First-principles data

SnCo2Mg2 [P4/mbm, #127] | DFT-r2SCAN | mean Bader basin volume (Mg): 6.4 Å³ | mean Bader basin volume (Co): 22.0 Å³ | mean Bader basin volume (Sn): 28.2 Å³
Ga11BiBa2O20 [Cm, #8] | DFT-HSE06 | calculated band gap: 4.94 eV
Sn6SiO8 [P63mc] | r²SCAN with spin–orbit coupling | valence spin splitting: 0.00 meV | conduction spin splitting: 0.00 meV
SnSr2SeS3 [Ama2, #40], 119Sn Mössbauer effect | r²SCAN+rVV10 | isomer shift against CaSnO3 or SnO2 (Sn): 1.35 mm/s | quadrupole splitting (Sn): -0.32 mm/s | field gradient Vzz (Sn): 3.80 ×10²¹ V/m² | field gradient's asymmetry (Sn): 0.19
CoK2F4 [C2/m, #12] | DFT-HSE06 | calculated band gap: 5.03 eV
Ni2Sc5 [C2/c, #15] | DFT-r2SCAN | resistivity times mean free path along worst axis: 30.9 ×10⁻¹⁶ Ω m²
CrKCl2F [P4/mmm, #123] | r²SCAN+U | magnetic moment: 0.00 μB per atom
La2Ni3PdSi4 [P-4m2] | DFT-r2SCAN | interband ε2 (3 eV): 11 | interband ε2 (5 eV): 9.9